Computed values

We ran r²SCAN on a (10-13)-oriented surface of zirconium tantalum nitride (Zr3Ta2N4) (P63/mmc) and found that its E_vac − EF is 3.44 eV.
We ran r2SCAN+rVV10 on the (21-30) surface of ThSi2 (P6/mmm) and found that its E_vac − EF is 3.95 eV.
We ran r²SCAN on a (0 0 1)-oriented intermetallic Nb3Hg surface (P4/nmm) and found that its E_vac − EF is 4.41 eV.
We ran r²SCAN on a (1 1 1)-oriented intermetallic LiMg2Pd surface (Fm-3m) and found that its E_vac − EF is 3.09 eV.
We ran PBEsol on a (0001)-oriented surface of cesium scandium sulfide (CsSc2S3) (P-3m1) and found that its E_vac − EF is 1.76 eV.
When a (1 1 1)-oriented surface of praseodymium nickel germanide (PrNiGe2) (Cmcm) (no spin) is calculated with r²SCAN, the E_vac − EF is 3.98 eV.
When the (0001) surface of Hf2Au4N (P-3m1) is calculated with r²SCAN, the E_vac − EF is 4.98 eV.
We ran r²SCAN on a (0 0 1)-oriented surface of lanthanum platinum boride (La9Pt26B10) (I4/mmm) and found that its E_vac − EF is 1.47 eV.
When a (0 1 3)-oriented intermetallic Ho2Ni2Cu surface (Immm) (no spin) is calculated with r²SCAN, the E_vac − EF is 3.27 eV.
When a (1 0 0)-oriented intermetallic AuIn surface (Fm-3m) is calculated with r²SCAN, the E_vac − EF is 4.34 eV.
When a (0 1 0)-oriented NbTe2Se2 surface (C2/c) is calculated with r2SCAN+rVV10, the E_vac − EF is 4.00 eV.
We ran r²SCAN on a (1 1 0)-oriented surface of titanium osmium germanide (Ti4Os5Ge) (P4/m) and found that its E_vac − EF is 4.08 eV.
When a (2 0 1)-oriented surface of barium yttrium germanide (BaYGe) (Pnma) is calculated with r²SCAN, the E_vac − EF is 2.70 eV.
When a (1 1 1)-oriented surface of hafnium indium gallium nitride (Hf4InGaN2) (Pmmn) is calculated with r²SCAN, the E_vac − EF is 3.91 eV.
We ran r²SCAN on a (0001)-oriented Zr3Be2Si2Bi2 surface (P-3m1) and found that its E_vac − EF is 4.62 eV.
We ran r2SCAN+rVV10 on the (0001) surface of Na2NbSe2 (R3m) and found that its E_vac − EF is 3.59 eV.